DFT results

| Formula | Space group | System | Method | Remark | Result |
|---|---|---|---|---|---|
| aqueous cleavage of the Si-N bond of Si(NH2)2-NH in the ring Si(NH2)2NH(SiH2NH)2 (a cluster model of silicon nitride) by F⁻ | - | 3 added explicit waters, c(etchant) = 1 mol/L, along the associative path | ωB97M-V/C-PCM//B3LYP-D4 | this method missed its lab check | ΔG_PC relative to isolated reactants (T = 25 °C) -0.1 kJ/mol |
| wurtzite AlN with Sc on 12.5% of the cation sites | - | stress-free, one quasi-random Al42Sc6N48 cell | r²SCAN+rVV10 | - | V per cation 21.60 Å^3; c-to-a ratio 1.581; internal parameter u averaged over the cell 0.3853 |
| alpha-ThSi2-type lanthanum disilicide | I4₁/amd | - | r²SCAN + SOC | not checked against measurements | ballistic conductance per unit area across the (001) plane 0.495 ×10¹⁵ S/m²; ballistic conductance per unit area across the (100) plane 0.530 ×10¹⁵ S/m²; ballistic conductance per unit area across the (110) plane 0.537 ×10¹⁵ S/m²; ballistic conductance per unit area across the (101) plane 0.520 ×10¹⁵ S/m²; ballistic conductance per unit area across the (111) plane 0.536 ×10¹⁵ S/m²; ⟨G/A⟩ in the ballistic limit, averaged over all plane normals 0.521 ×10¹⁵ S/m² |
| transition state of the gas-phase protolysis Ir(C2H4)2Cp + HCOOH → Ir(C2H4)2(HCOO) + CpH | - | singlet reaction channel | ωB97X-D3(BJ) | - | distance between the H and C atoms of the bond being made 1.43 Å; forming-bond H-C Mayer BO 0.46 |
| gas-phase ion-pair formation e⁻ + PhOMe → Ph⁻ + OCH3⁺ (rearranged) + e⁻ | - | parent molecule: anisole | ωB97M-V//ωB97X-D3(BJ) | not checked against measurements | thermodynamic threshold (T = 0 K) 10.35 eV |
| bare Ge(100), with buckled dimers (p(2×2)) | - | reaction Ge2H6 → GeH3* + GeH3*, 1.28 nm² cell, gas at 10 Pa | transition-state theory on optB88-vdW//r²SCAN+rVV10 | r2SCAN+rVV10 missed its lab check on sticking probabilities; a lower path may exist; with estimated vibrations | lg(k/s⁻¹) for the reaction starting from the adsorbed state, 250 °C 5.3 |
| clean NiAl(110) surface | - | surface Ni atom (bonded to 6 Al and 4 Ni, and to C of the adsorbate; level with the adsorbate-free surface's top heavy atom; one of 2 alike) beside intact adsorbed Mo(CO)6, surface coverage 1.08 nm⁻² | r²SCAN+rVV10 | at best metastable, as a reacted form is lower | Ni-Al bond length (min) 2.47 Å; max. Ni-Al bond distance 2.57 Å; smallest bonded Ni–Ni distance 2.84 Å; maximum Ni–Ni bond length 3.05 Å; distance from surface Ni to the bonded C atom of the adsorbate 1.81 Å |
| nitrogen incorporated in place of oxygen in an amorphous Ga-Zn-O network (Ga-to-Zn ratio of 1 to 1) | - | O site with bonds to Ga (1.83, 1.84 Å) and Zn (1.98 Å) before defect formation, ε_F at the CBM, μ = ½E(N₂) and ½E(O₂) | DD-PBE0 | a learned potential made the glass; not checked against measurements, and a related check on crystals missed; one site in one model | defect formation energy E^f[X^q] for q = +1 7.78 eV; defect formation energy E^f[X^q] for q = -1 2.64 eV |